Simulation summary

DFT-PBEsol gives an isolated sheet of TiSnSe₄ a lattice constant a of 3.581 Å, a lattice constant b of 6.529 Å, a mean distance to the nearest neighbour of 2.583 Å and a height between the outermost atoms of 3.151 Å. GFN1-xTB (tight binding) predicts that Bi3SbTe6 (space group Pm) (+1.5% biaxial strain in the (001) plane) has a volume of 31 Å³/atom.